First-principles data

PBE+D3 run on Ga8Se7S (space group P3m1) (remark: doubtful: it includes the strain energy of another functional's geometry) finished: E_f = -0.64 eV per atom
PBEsol run on intermetallic NiCu2Zn (space group P4/mmm) finished: density of states within about 0.2 eV of the Fermi energy = 0.280 states/eV per atom, ⟨vF⟩ = 6.342 10⁵ m/s
GFN1-xTB (tight binding) run on W3MoS2Se6 (space group P3m1), +2.4% uniaxial strain parallel to [11-20] finished: average electron effective mass = 0.63 m₀
r²SCAN run on SnSi4C5 (space group R3m), under biaxial strain of +1% in the (0001) plane finished: computed E_gap = 1.47 eV
PBE run on Sc4YAlN6 (space group C2) finished: density = 4.520 g/cm³, average nearest-neighbor distance ⟨dNN⟩ = 2.209 Å, a-axis lattice constant = 5.550 Å, cell length b = 9.613 Å, c = 5.546 Å, angle β between the conventional lattice vectors a and c = 109.5 degrees
LDA run on YIr2Si2 (space group I4/mmm), at 6 GPa (remark: doubtful) finished: distance from silicon to the closest atom in its first coordination shell = 2.338 Å, d_max from Si to its first coordination shell = 2.357 Å
SevenNet-0 (machine-learned potential) run on CrOBr, ultrathin sheet finished: mean 2D Young's modulus = 90.01 N/m
PBE run on ScTaO4 (space group I-4m2) (remark: doubtful) finished: average electron effective mass = 0.51 m₀
HSE06@PBE run on Bi3As5O12 (space group P1) finished: computed min. direct gap = 3.887 eV
PBEsol run on Bi2InGaO6 (bismuth indium gallium oxide) (space group P-6m2), at p = 6 GPa finished: computed min. direct gap = 1.947 eV
LDA run on ZrTi3N4 (zirconium titanium nitride) (space group R-3m), under biaxial strain of +1.5% in the (0001) plane finished: density of states within about 0.2 eV of the Fermi energy = 0.417 states/eV per atom
MACE-MPA-0+D3(BJ) (machine-learned potential) run on LiCH3O3 (space group Pna21), -1.5% biaxial (001) strain at constant perpendicular cell length finished: E_strain = 0.653 meV atom⁻¹, average of the two in-plane principal stresses (tension taken as positive) = -0.716 GPa
PBEsol run on VTaAs2Br2, sheet, -1% biaxial strain in its plane finished: density of states within about 0.2 eV of the Fermi energy = 0.738 states/eV per atom, DOS spin polarization near EF = -30.07 %, largest single-site spin moment (m_max) = 0.754 μ_B, E_strain = 2.365 meV atom⁻¹, average in-plane stress (tensile positive) = -1.012 N/m
RPBE run on GeHfO4 (space group P-421m) finished: reciprocal of the direction-averaged inverse hole effective mass = 1.971 m₀
PBE run on intermetallic Ti6AgAu (space group I4/mmm) finished: density of states within about 0.4 eV of the Fermi energy = 1.573 states/eV per atom, DOS spin polarization near EF = -1.75 %, largest single-site spin moment (m_max) = 0.171 μ_B
PET-OMAD-S (machine-learned potential) run on MgZnO2 (space group R-3m), -2.4% biaxial strain in the (0001) plane finished: average volume per atom = 9.2 Å3/atom